{"formula": "bare Ni(111)", "case": "ordered monolayer of the phosphonic acid C6H7O3P (R-PO(OH)2 → RPO3H* + ½ H2, R = phenyl), 3.21 molecules per nm², 1 per cell", "xc": "r2SCAN+rVV10 on rev-vdW-DF2 geometries", "remark": "not checked against measurements; uncertain by about 0.2 μB", "FM slab spin moment difference, coated minus uncoated [μB per molecule]": 0.0}